| Compound | System | Functional | Remark | Result |
|---|---|---|---|---|
| clean m-HfO2(-111) | surface O atom (bonded to H and 2 Hf; 0.1 Å above the adsorbate-free surface's top heavy atom) beside reacted tBuOH (split into C4H9O (on Hf) and H (on O)), surface coverage 0.76 nm⁻² | r2SCAN ΔSCF on r2SCAN+rVV10 geometries | its lab check passed, but had no case like this; other products may be lower | E_B(O 1s) (adsorbate-free surface E_vac = 0, calibrated to one experimental line) 537.05 eV; O 1s CLS relative to the substrate component 1.57 eV; initial-state term of ΔE_B(O 1s) relative to the substrate line 0.46 eV; O 1s XPS shift due to final-state effects, measured from the substrate's own peak 1.11 eV |
| (101) surface of α-cristobalite SiO2 with a single-silanol density of 4.9 nm⁻² | surface O atom (bonded to H and Si, and to In of the adsorbate; donating an H bond to O; 0.1 Å below the adsorbate-free surface's top heavy atom) beside the adsorbed product of the step O-InMe2* + NH3 → O-InMe(NH2)* + CH4 (earlier: InMe3 binds at O-H and loses Me as CH4), surface coverage 0.61 nm⁻² | r2SCAN ΔSCF on r2SCAN+rVV10 geometries | its lab check passed, but had no case like this; the product may have lower forms | E_B(O 1s) (adsorbate-free surface E_vac = 0, calibrated to one experimental line) 539.30 eV; O 1s CLS relative to the substrate component 1.32 eV; initial-state term of ΔE_B(O 1s) relative to the substrate line 1.23 eV; O 1s XPS shift due to final-state effects, measured from the substrate's own peak 0.09 eV |
| bare α-Al2O3(0001) | surface O atom (bonded to 2 Al, and to Si of the adsorbate; 0.3 Å above the adsorbate-free surface's top heavy atom) beside intact adsorbed SiH2(NMe2)2, coverage 0.73 per nm² | HSE06 ΔSCF on r2SCAN+rVV10 geometries | its lab check passed, but had no case like this; partly dissociated, with a bond stretched by over 18%; a bond of the surface opens | E_B(O 1s) (adsorbate-free surface E_vac = 0, calibrated to one experimental line) 536.69 eV; O 1s CLS relative to the substrate component 1.45 eV |